When Ta2CuAu in Pmm2 is calculated with DFT (r2SCAN), the average interband ε₂ between 800 and 2500 nm is 28.
We ran DFT (r2SCAN) on Ti2Ru in I4/mmm and found that its average interband ε₂ between 800 and 2500 nm is 25.
We ran DFT (r2SCAN) on YAu2Si2 in P4/nmm and found that its average interband ε₂ between 800 and 2500 nm is 23.
We ran DFT (r2SCAN) on Ni6IrZn in P4/mmm and found that its average interband ε₂ between 800 and 2500 nm is 56.